- hcp cadmium, +1% biaxial strain in the (0001) plane: DFT-PBE length of lattice vector a 3.066 Å, density 8.155 g cm⁻³, average nearest-neighbor distance 3.066 Å, shortest Cd–neighbor distance in the first coordination shell 3.066 Å; vs experiment: unstrained Cd (distorted hcp, P63/mmc): a = 2.979, c = 5.618 Å (299 K); unstrained Cd (distorted hexagonal, P63/mmc): density = 8.65 g/cm³
- ordered In0.5Ga0.5S [R3m], +2% biaxial strain in the (0001) plane, other dimensions held: DFT (LDA) mh* (harmonic average over directions) 0.213 m_0, energy relative to the unstrained structure 6.904 meV atom⁻¹, average in-plane stress (σxx + σyy)/2 (tensile > 0) 2.320 GPa
- SnGeHf2O6, sheet, +1% biaxial strain in its plane: SCAN mh* (harmonic average over directions) 1.351 m_0
- ordered MoSe0.5Te1.5, ultrathin sheet, +0.5% uniaxial strain in its plane, at right angles to a shortest lattice vector: DFT-PBEsol in-plane transverse strain -0.100 %